Relaxed structures from a DFT study of an ordered monolayer of the carboxylic acid C5H10O2 (R-COOH → RCOO* + H*, R = butyl, H* on a surface anion) on bare tetragonal SrTiO3(001), TiO2-ended

They can include metastable forms, forms that only their symmetry keeps from distorting, and reference structures, such as a clean host or a free molecule. Many lattices were held, and may come from another functional. Learned potentials proposed many of the starting structures, and made any amorphous part.

A slab (15 C, 30 H, 38 O, 8 Sr and 12 Ti atoms), relaxed in rev-vdW-DF2 with the first 20 atoms held:
103
Lattice="5.5023 0 0 0 11.0046 0 0 0 36" pbc="T T F"
O 1.368 1.44 1.019
O 4.113 1.425 1.011
O 1.376 4.192 1.007
O 4.133 4.176 1
O 1.368 6.943 1.019
O 4.113 6.927 1.011
O 1.376 9.694 1.007
O 4.133 9.678 1
Ti 2.747 2.672 1.094
Ti 5.495 5.42 1.092
Ti 2.747 8.175 1.094
Ti 5.495 10.922 1.092
Sr 5.501 2.709 2.84
Sr 2.739 5.46 2.839
Sr 5.501 8.211 2.84
Sr 2.739 10.963 2.839
O 5.492 0.015 2.94
O 2.755 2.787 2.94
O 5.492 5.518 2.94
O 2.755 8.289 2.94
O 1.314 1.427 4.804
O 1.327 6.944 4.826
Ti 2.717 2.729 4.931
O 1.415 4.179 4.88
Ti 5.493 5.511 4.924
O 4.076 6.846 4.933
Ti 2.727 8.257 4.937
O 1.445 9.69 4.877
O 4.082 1.326 4.953
O 4.153 4.093 4.999
O 4.184 9.585 5.011
Ti 0.01 10.999 4.956
Sr 5.484 2.764 6.784
Sr 2.698 5.559 6.763
O 0.193 0.011 6.91
Sr 2.754 0.024 6.863
O 2.566 2.596 6.866
O 0.154 5.587 6.854
O 2.605 8.195 6.924
Sr 0.019 8.292 6.87
O 4.018 4.198 8.338
O 4.304 1.486 8.637
O 4.011 9.717 8.647
O 4.313 6.945 8.713
Ti 2.73 2.884 8.801
O 1.251 3.893 8.789
Ti 5.359 5.435 8.783
Ti 5.393 0.115 8.917
Ti 2.917 8.297 8.886
O 1.63 6.478 9.021
O 1.17 9.284 9.007
O 1.663 1.085 9.138
H 2.193 5.894 9.573
H 2.191 0.645 9.904
H 0.822 8.919 9.904
O 3.397 3.258 10.714
O 4.982 4.877 10.706
O 2.865 8.058 10.839
O 5.076 10.964 10.824
O 2.86 0.142 11.247
C 4.419 3.843 11.214
O 0.675 8.197 11.341
C 1.829 7.81 11.606
C 4.018 10.845 11.592
H 5.378 2.277 12.253
H 2.37 5.954 12.449
C 4.996 3.289 12.493
H 0.355 3.911 12.785
C 2.114 6.964 12.828
H 4.632 9.246 12.79
C 4.295 10.285 12.967
H 3.103 2.604 13.289
H 0.067 6.473 13.289
H 3.037 7.339 13.305
H 5.181 10.804 13.379
H 2.248 9.812 13.459
C 3.963 3.21 13.626
H 3.575 4.227 13.828
C 0.948 6.893 13.809
C 3.104 10.338 13.918
H 2.768 0.379 14.038
H 0.661 7.919 14.103
H 4.898 1.601 14.725
H 1.515 5.038 14.768
C 4.546 2.631 14.915
C 1.262 6.075 15.061
H 5.441 3.21 15.208
H 3.755 8.69 15.159
C 3.418 9.736 15.288
H 4.685 5.672 15.583
H 2.166 6.482 15.551
H 4.275 10.274 15.739
H 2.618 2.089 15.78
H 1.365 9.228 15.825
C 3.534 2.635 16.061
C 0.101 6.062 16.055
C 2.225 9.777 16.243
H 3.238 3.664 16.325
H 5.383 7.08 16.416
H 1.897 10.815 16.423
H 0.319 5.433 16.933
H 3.943 2.161 16.967
H 2.468 9.329 17.219

A slab (15 C, 30 H, 38 O, 8 Sr and 12 Ti atoms), relaxed in rev-vdW-DF2 with the first 20 atoms held:
103
Lattice="-5.5023 5.5023 0 -5.5023 -5.5023 0 0 0 36" pbc="T T F"
O -6.892 -4.077 1.011
O -4.134 -4.062 1.019
O -9.629 -1.311 1.007
O -6.871 -1.326 1
O -4.126 -1.31 1.007
O -1.369 -1.326 1
O -6.892 1.425 1.011
O -4.134 1.44 1.019
Ti -5.509 -0.082 1.092
Ti -8.258 2.672 1.094
Ti -2.755 2.672 1.094
Ti -5.51 5.42 1.092
Sr -5.503 -2.794 2.84
Sr -8.266 -0.042 2.839
Sr -2.763 -0.042 2.839
Sr -5.503 2.709 2.84
O -5.512 -5.487 2.94
O -8.249 -2.715 2.94
O -2.747 -2.715 2.94
O -5.512 0.015 2.94
O -6.92 1.335 4.827
O -1.412 1.35 4.794
O -4.16 -4.083 4.899
Ti -5.531 -0.012 4.945
Ti -0.037 -0.008 4.93
O -4.169 1.416 4.855
Ti -8.268 2.725 4.937
Ti -2.769 2.696 4.931
O -6.843 4.102 4.894
O -6.847 -1.406 5.005
O -9.595 -1.342 5.014
O -4.103 -1.338 5.001
Sr -8.287 0.037 6.783
Sr -5.58 2.741 6.789
O -5.628 -5.34 6.867
Sr -5.536 -2.807 6.86
Sr -2.776 -0.064 6.853
O -5.52 0.215 6.914
O -2.668 2.488 6.897
O -8.094 2.677 6.872
O -4.198 4.009 8.339
O -4.216 -1.461 8.55
O -6.982 -1.255 8.598
O -9.427 1.294 8.698
Ti -8.312 -2.592 8.781
O -1.426 -1.168 8.782
Ti -5.501 5.403 8.829
Ti -2.878 -2.778 8.885
Ti -5.52 -0.156 8.862
O -3.773 1.134 9.079
O -6.534 1.616 9.101
O -6.595 -3.9 9.166
H -3.193 0.637 9.698
H -6.146 -3.36 9.911
H -6.267 1.948 10.008
O -8.711 -2.083 10.683
O -10.25 -0.418 10.682
O -2.823 -2.47 10.785
O -5.503 -0.452 10.807
O -5.791 -2.648 11.279
C -9.404 -1.176 11.264
C -7.352 3.494 11.55
C -5.602 -1.468 11.629
H -1.391 0.043 11.624
O -6.302 2.852 11.709
H -3.108 -0.306 11.916
C -2.085 -0.636 12.154
C -9.205 -1.034 12.746
H -8.533 1.023 12.821
H -4.767 -4.666 13.004
H -8.239 -1.498 12.999
H -4.763 0.88 13.008
C -5.446 -1.173 13.108
H -4.484 3.825 13.193
C -9.306 0.388 13.293
H -6.482 0.723 13.258
H -4.476 -1.621 13.395
H -6.627 -3.972 13.583
H -6.199 -1.783 13.638
C -5.515 0.283 13.551
C -1.814 -0.51 13.658
H -2.859 1.377 13.806
H -6.324 4.574 13.892
C -1.892 0.947 14.123
H -2.544 -1.116 14.224
C -9.135 0.385 14.812
H -8.378 2.413 15
H -8.178 -0.106 15.066
C -5.312 0.413 15.062
H -4.43 2.408 15.107
H -4.631 -3.224 15.244
H -9.921 -0.249 15.264
H -4.374 -0.095 15.348
H -6.2 2.395 15.255
C -9.17 1.78 15.431
C -5.281 1.862 15.546
H -6.115 -0.137 15.589
C -1.726 1.111 15.633
H -7.253 -3.33 15.93
H -0.77 0.69 15.981
H -2.529 0.596 16.184
H -9.013 1.747 16.521
H -5.187 1.924 16.641

A slab (32 O, 8 Sr and 12 Ti atoms), relaxed in rev-vdW-DF2 with the first 20 atoms held:
52
Lattice="-5.5023 5.5023 0 -5.5023 -5.5023 0 0 0 36" pbc="T T F"
O -6.892 -4.077 1.011
O -4.134 -4.062 1.019
O -9.629 -1.311 1.007
O -6.871 -1.326 1
O -4.126 -1.311 1.007
O -1.369 -1.326 1
O -6.892 1.425 1.011
O -4.134 1.441 1.019
Ti -5.51 -0.082 1.092
Ti -8.258 2.672 1.094
Ti -2.755 2.672 1.094
Ti -5.51 5.42 1.092
Sr -5.503 -2.794 2.84
Sr -8.266 -0.042 2.839
Sr -2.763 -0.042 2.839
Sr -5.503 2.709 2.84
O -5.512 -5.487 2.94
O -8.25 -2.715 2.94
O -2.747 -2.715 2.94
O -5.512 0.016 2.94
O -6.731 -3.953 4.913
O -4.285 -1.506 4.914
O -7.035 -1.202 4.925
O -1.533 -1.203 4.925
Ti -5.515 -0.066 4.912
O -9.48 1.245 4.898
O -3.978 1.245 4.899
O -6.731 1.549 4.913
Ti -8.249 2.685 4.912
Ti -2.747 2.686 4.913
O -4.286 3.996 4.914
Ti -5.515 5.436 4.913
O -5.5 -5.478 6.886
O -2.765 -2.746 6.886
O -5.501 0.024 6.886
O -2.764 2.758 6.886
Sr -5.506 -2.777 6.993
Sr -8.261 -0.029 6.992
Sr -2.76 -0.031 6.991
Sr -5.505 2.724 6.992
Ti -5.505 -0.05 8.749
Ti -5.506 5.453 8.749
O -4.148 -4.079 8.841
O -6.871 -1.355 8.822
O -1.369 -1.356 8.82
O -9.624 -1.329 8.832
O -4.122 -1.329 8.831
O -6.9 1.395 8.834
O -4.148 1.423 8.84
O -1.398 1.396 8.833
Ti -8.259 2.698 8.75
Ti -2.758 2.699 8.75

A slab (15 C, 30 H, 38 O, 8 Sr and 12 Ti atoms), relaxed in rev-vdW-DF2 with the first 20 atoms held:
103
Lattice="5.5023 0 0 0 11.0046 0 0 0 36" pbc="T T F"
O 1.368 1.44 1.019
O 4.113 1.425 1.011
O 1.376 4.192 1.007
O 4.133 4.176 1
O 1.368 6.943 1.019
O 4.113 6.927 1.011
O 1.376 9.694 1.007
O 4.133 9.678 1
Ti 2.747 2.672 1.094
Ti 5.495 5.42 1.092
Ti 2.747 8.175 1.094
Ti 5.495 10.922 1.092
Sr 5.501 2.709 2.84
Sr 2.739 5.46 2.839
Sr 5.501 8.211 2.84
Sr 2.739 10.963 2.839
O 5.492 0.015 2.94
O 2.755 2.787 2.94
O 5.492 5.518 2.94
O 2.755 8.289 2.94
O 4.072 1.343 4.847
O 1.323 6.946 4.832
Ti 5.487 -0.001 4.929
O 1.314 1.438 4.855
Ti 2.729 2.713 4.95
O 1.428 4.179 4.948
Ti 5.485 5.477 4.95
O 4.081 6.837 4.851
Ti 2.727 8.207 4.922
O 4.166 4.094 5.004
O 4.162 9.607 4.984
O 1.41 9.691 4.973
Sr 2.737 0.003 6.81
Sr 5.45 8.204 6.751
O 5.501 0.2 6.902
O 2.737 2.576 6.913
Sr 5.463 2.779 6.85
Sr 2.701 5.519 6.856
O 0.093 5.641 6.875
O 2.773 8.079 6.874
O 1.314 9.47 8.357
O 4.021 4.249 8.585
O 4.051 9.772 8.685
O 1.245 3.953 8.75
O 4.314 7.053 8.808
Ti 2.772 8.353 8.819
Ti 0.066 10.818 8.809
Ti 2.691 2.929 8.879
Ti 5.349 5.556 8.91
O 1.815 1.069 9.021
O 4.637 1.598 9.067
O 1.673 6.623 9.087
H 5.177 2.183 9.642
H 2.279 0.738 9.871
H 2.16 6.214 9.87
O 2.256 8.846 10.702
O 0.48 10.263 10.726
O 5.202 5.381 10.828
O 2.9 2.879 10.854
C 1.365 9.542 11.302
O 2.909 0.689 11.375
O 3.089 5.996 11.369
C 3.039 1.892 11.695
C 4.274 5.784 11.67
C 1.375 9.488 12.81
H 0.345 6.247 13.034
H 0.661 0.501 13.054
C 3.359 2.278 13.119
H 4.35 2.772 13.121
C 4.782 5.962 13.09
H 1.103 8.455 13.098
H 2.431 9.612 13.105
H 2.293 4.168 13.175
H 4.928 10.282 13.339
H 4.021 7.949 13.428
C 0.492 10.515 13.513
H 1.31 2.768 13.623
H 4.769 4.963 13.567
H 3.448 1.352 13.708
C 2.315 3.218 13.738
H 2.898 6.666 13.865
C 3.963 6.955 13.909
C 0.796 10.58 15.012
H 1.864 10.839 15.146
C 2.591 3.465 15.222
H 3.614 3.87 15.338
H 0.052 1.598 15.363
H 1.583 5.392 15.353
C 4.419 7.058 15.364
H 5.485 7.353 15.397
H 0.674 9.577 15.459
H 4.365 0.323 15.7
H 3.621 9.056 15.72
C 5.435 0.581 15.771
H 2.588 2.499 15.76
H 0.564 4.01 15.809
H 4.369 6.06 15.838
C 1.587 4.417 15.866
H 2.526 7.743 16.199
C 3.584 8.051 16.17
H 0.195 0.614 16.84
H 1.816 4.595 16.928
H 3.938 8.135 17.209

A slab (5 C, 10 H, 18 O, 4 Sr and 6 Ti atoms), relaxed in rev-vdW-DF2 with the first 10 atoms held:
43
Lattice="5.5023 0 0 0 5.5023 0 0 0 36" pbc="T T F"
O 1.368 1.44 1.019
O 4.113 1.425 1.011
O 1.376 4.192 1.007
O 4.133 4.176 1
Ti 2.747 2.672 1.094
Ti 5.495 5.42 1.092
Sr 5.501 2.709 2.84
Sr 2.739 5.46 2.839
O 5.492 0.015 2.94
O 2.755 2.787 2.94
O 1.333 4.101 4.801
O 1.407 1.354 4.899
Ti 2.726 2.717 4.939
O 4.079 4.186 4.92
Ti 5.499 5.441 4.934
O 4.157 1.429 5.02
Sr 5.492 2.734 6.839
Sr 2.706 5.452 6.808
O 2.605 2.921 6.883
O 0.173 5.375 6.887
O 4.064 1.32 8.367
Ti 5.342 0.008 8.826
O 1.319 1.531 8.791
Ti 2.756 2.594 8.828
O 4.275 4.077 8.777
O 1.598 4.355 9.219
H 2.209 4.967 9.682
O 4.959 0.61 10.756
O 3.362 2.22 10.757
C 4.334 1.587 11.298
H 1.176 2.711 11.674
H 5.427 3.959 11.714
C 0.397 3.162 12.311
H 1.631 0.138 12.547
H 2.881 4.383 12.502
C 4.838 2.087 12.627
C 2.098 4.833 13.135
H 5.283 1.255 13.195
H 4.005 2.519 13.204
C 1.058 3.782 13.541
H 2.586 5.286 14.013
H 1.537 2.99 14.147
H 0.287 4.243 14.188

A slab (5 C, 10 H, 18 O, 4 Sr and 6 Ti atoms), relaxed in rev-vdW-DF2 with the first 10 atoms held:
43
Lattice="5.5023 0 0 0 5.5023 0 0 0 36" pbc="T T F"
O 1.368 1.44 1.019
O 4.113 1.425 1.011
O 1.376 4.192 1.007
O 4.133 4.176 1
Ti 2.747 2.672 1.094
Ti 5.495 5.42 1.092
Sr 5.501 2.709 2.84
Sr 2.739 5.46 2.839
O 5.492 0.015 2.94
O 2.755 2.787 2.94
O 4.184 4.079 4.8
O 4.102 1.342 4.917
Ti 2.72 2.762 4.938
O 1.431 4.175 4.908
Ti 5.444 5.479 4.936
O 1.353 1.416 5.017
Sr 2.722 0.011 6.837
Sr 5.442 2.788 6.809
O 2.914 2.897 6.884
O 5.372 5.325 6.887
O 1.314 1.434 8.366
Ti 0.005 0.158 8.834
O 4.076 1.229 8.771
Ti 2.591 2.739 8.828
O 1.522 4.177 8.81
O 4.352 3.904 9.213
H 4.97 3.291 9.667
O 2.228 2.13 10.749
O 0.551 0.601 10.772
C 1.464 1.295 11.342
H 3.08 4.772 11.283
H 4.446 2.88 12.1
H 5.3 4.411 12.376
C 3.135 4.588 12.37
H 2.256 3.967 12.611
C 4.42 3.822 12.67
C 1.679 1.114 12.83
H 3.851 1.075 12.805
C 3.024 0.415 13.109
H 0.848 0.522 13.239
H 1.663 2.109 13.304
H 4.507 3.572 13.743
H 3.116 0.262 14.2

A slab (5 C, 10 H, 18 O, 4 Sr and 6 Ti atoms), relaxed in rev-vdW-DF2 with the first 10 atoms held:
43
Lattice="5.5023 0 0 0 5.5023 0 0 0 36" pbc="T T F"
O 1.368 1.44 1.019
O 4.113 1.425 1.011
O 1.376 4.192 1.007
O 4.133 4.176 1
Ti 2.747 2.672 1.094
Ti 5.495 5.42 1.092
Sr 5.501 2.709 2.84
Sr 2.739 5.46 2.839
O 5.492 0.015 2.94
O 2.755 2.787 2.94
O 1.402 1.36 4.792
O 4.16 1.43 4.907
Ti 2.739 2.689 4.933
O 1.347 4.116 4.909
Ti 0.01 5.466 4.938
O 4.096 4.175 5.029
Sr 0.032 2.703 6.807
Sr 2.748 5.485 6.843
O 0.135 0.175 6.882
O 2.574 2.615 6.886
O 4.177 4.071 8.371
O 3.989 1.336 8.776
Ti 2.896 2.763 8.825
O 1.409 4.26 8.777
Ti 5.482 5.349 8.826
O 1.16 1.586 9.212
H 0.539 2.207 9.646
O 3.333 3.306 10.766
O 4.942 4.913 10.768
C 4.265 3.981 11.326
H 5.336 1.647 11.842
H 1.097 2.9 11.855
C 0.28 2.454 12.451
H 2.752 1.235 12.75
C 4.707 3.535 12.7
H 1.504 5.488 12.721
C 1.941 0.783 13.344
H 3.854 3.117 13.256
H 5.13 4.385 13.258
C 0.883 1.831 13.71
H 2.384 0.32 14.24
H 0.083 1.369 14.318
H 1.333 2.621 14.339
